DFT results

r2SCAN gives Y-site Sc in A-type Y2O3 (1 out of 18) a calculated max. energy gap near E_F of 4.627 eV and a calculated highest occupied to lowest unoccupied eigenvalue gap of 4.627 eV. In the lab, undoped Y2O3 (Ia-3) shows a band gap of 5.6 eV (approximate). r2SCAN gives neutral interstitial C in Nb3HfC4 (R-3m, rhombohedral) (32-atom simulation cell) a density of electronic states g(E) within roughly 0.4 eV on either side of the Fermi level of 0.292 states/eV per atom. PET-OMat-S (machine-learned potential) predicts that S-site Sb in CuLaOS (P4/nmm, tetragonal) (1 out of 8) has a substitution energy E_sub of 2.1 eV. RPBE+D3 predicts that Sn3MgO4 (Amm2, orthorhombic) has an electron effective mass of 0.31 m0. PBEsol predicts that a (010)-oriented ordered Zr0.5Ti0.5S2 surface (P21/m, monoclinic) (thickness t = 5.6 Å) has a calculated lowest direct bandgap of 0.575 eV. MACE-MPA-0 (machine-learned potential) predicts that a (111)-oriented L12 Cu3Au surface (thickness t = 8.7 Å) has a surface energy σ of 1.0 J m-2. WC predicts that O-site F (site 1 of 2) in γ-BeLi2SiO4 (doped with 12.5% fluorine) has a calculated max. energy gap near E_F of 2.726 eV and a calculated highest occupied to lowest unoccupied eigenvalue gap of 0.643 eV. B3LYP predicts that a neutral interstitial O atom in ordered Sc0.5Al0.5N (P3m1, trigonal) (36-atom simulation cell) has a calculated max. energy gap near E_F of 4.742 eV and a calculated highest occupied to lowest unoccupied eigenvalue gap of 4.742 eV. PBE gives N-site S (site 2 of 4) in Zr8CN7 (P-1, triclinic) (1 out of 14) a unit-cell parameter a of 3.291 Å, a lattice parameter b of 5.701 Å, a unit-cell parameter c of 10.92 Å, an average distance from the dopant site to its 6 nearest neighbors of 2.498 Å and an atomic volume change ΔΩ/Ω_0 of 2.930 %. PET-OMat-S (machine-learned potential) gives WMo3N4 (P-6m2) a lowest zone-centre optic mode frequency (negative when imaginary) of 106.0 cm-1. LDA gives an isolated sheet of matlockite-type CaHBr (2-layer-thick film) a valence band maximum below the vacuum level of 6.9 eV. PBE+D3(BJ) predicts that La2TeI2 (R-3m, rhombohedral) has a density of electronic states g(E) within roughly 0.2 eV on either side of the Fermi level of 0.496 states/eV per atom. PBEsol predicts that Rb3Ge3Br2ClI6 (Cm) has an average distance from Br to the nearest atom of 2.539 Å and an average distance from Cl to the nearest atom of 2.357 Å. PBEsol gives a (001)-oriented Co3Fe surface (C2/c, monoclinic) (thickness t = 8.1 Å) an average nearest-neighbor distance ⟨d_NN⟩ of 2.411 Å, a vertical distance between the film's topmost and bottommost nuclei of 6.134 Å and a shortest interatomic distance of 2.396 Å. PBEsol gives a (11-20)-oriented Ba2N surface (R-3m, rhombohedral) (thickness t = 7.9 Å) a work function Φ of 2.0 eV. r²SCAN+rVV10 gives SrHfZn4Sb4 (P2/m) a density of electronic states g(E) within roughly 0.4 eV on either side of the Fermi level of 0.325 states/eV per atom. r²SCAN+D3(BJ) gives VSe2 (P-3m1, trigonal) a density of electronic states g(E) within roughly 0.2 eV on either side of the Fermi level of 0.776 states/eV per atom and a mean Fermi speed of 3.004 10⁵ m/s. SevenNet-l3i5 (machine-learned potential) gives Rb2SnBr4Cl2 (I4/mmm) a highest zone-center phonon frequency of the computed cell of 268.9 cm-1 and a formation energy referenced to the Fm-3m phases of Rb2SnBr6 and Rb2SnCl6 of 4.228 meV per atom. PET-OMat-S (machine-learned potential) gives MnZrSrBaO6 (Pmmm, orthorhombic) (remark: not the ground state) an atomic volume of 13 Å3/atom. PBEsol gives Sc3Al2N5 (R-3m) an atomic volume of 10 Å3/atom. PBEsol predicts that a neutral Ti antisite on the Hf site in TiHf2C3 (P-3m1, trigonal) (24-atom host supercell, chemical potentials taken from the elemental phases) (remark: doubtful: it includes the strain energy of another functional's geometry) has a ΔE_f of 0.5 eV. LDA gives Rh2EuAs2 (I4/mmm, tetragonal) a magnetization M of 1.4 μ_B/atom. vdW-DF-C09 gives N substituting for O (site 3 of 4) in MgZn3O4 (Pm) (12.5% N) a M_tot per cell of 0.986 μB and a largest on-site spin moment of 0.515 μB. r2SCAN predicts that Sc3InYN5 (Cm, monoclinic) has a calculated band gap E_g of 1.1 eV. r²SCANh predicts that Y substituting for Zr (8-fold site) in Zr3GeO8 (I-42m) (1 in 6) has a calculated max. energy gap near E_F of 5.258 eV and a calculated highest occupied to lowest unoccupied eigenvalue gap of 0.000 eV. PBEsol gives a neutral Sr monovacancy in PbSr2O4 (Pbam, orthorhombic) (28-atom simulation cell) a M_tot per cell of 2 μB and a largest on-site spin moment of 0.284 μB. PBE gives ordered PdTe0.25Se0.75S (P1, triclinic) (remark: doubtful: it includes the strain energy of another functional's geometry) a formation energy referenced to the Pca21 phases of PdSeS and PdTeS of 6.424 meV per atom. PBE predicts that a (110)-oriented NbAs surface (I41md, tetragonal) (thickness t = 8.5 Å) has a work function Φ of 4.0 eV. PET-OMat-S (machine-learned potential) predicts that CdPbCs2Br6 (P4/mmm, tetragonal) has a Voigt–Reuss–Hill shear modulus of 8.42 GPa, a Hill-averaged Young's modulus of 22.29 GPa, a c11 of 33.30 GPa, a c12 of 21.14 GPa, a c13 of 9.90 GPa and a c33 of 40.90 GPa. MACE-MPA-0 (machine-learned potential) gives a (10-10)-oriented Ta2HfC3 surface (P-3m1, trigonal) (thickness t = 8.3 Å) a surface energy σ of 3.4 J m-2. PBE+D3 predicts that S-site Br in Sb2STe2 (R3m, rhombohedral) (1 out of 7) (remark: doubtful: it includes the strain energy of another functional's geometry) has a substitution energy E_sub of -0.3 eV. PBEsol predicts that ordered Ge1.5Si1.5N4 (Pm, monoclinic) has an average bond length from Si to its 4 closest atoms of 1.750 Å.